DFT results

vacuum-separated Hf₀.₅Zr₀.₅O₂ (001) slab containing 2 cation planes and constructed from the non-centrosymmetric orthorhombic structure (space group Pca2_1), polarization along the c axis, alternating Hf/Zr layers, coverage of 2 H₂O per 26 Å² on each surface by HSE06 on r2SCAN+rVV10 geometries (remark: not checked against measurements; it may have no barrier to the lower form; sensitive to the arrangement of H; only metastable) => vacuum level at the polarization's positive face minus that at its negative face -0.37 eV
vacuum-separated HfO₂ (101) slab containing 8 cation planes and constructed from the non-centrosymmetric orthorhombic structure (space group Pca2_1), polar axis ∥ c, biaxial strain ε = +3%, uncapped by LDA on r2SCAN+rVV10 geometries (remark: not checked against measurements; it may have no barrier to the lower form; only metastable) => vacuum level at the polarization's positive face minus that at its negative face -1.30 eV
a free-standing (001) film of 8 cation layers cut from polar orthorhombic (Pca21) ZrO2, polar axis c, with 2 H2O taken up on each face and 1 × (H⁺ taken off on the positive face and H⁺ added on the negative face) per 27 Å² cell by r2SCAN on r2SCAN+rVV10 geometries (remark: not checked against measurements; sensitive to the arrangement of H) => vacuum level at the polarization's positive face minus that at its negative face 0.63 eV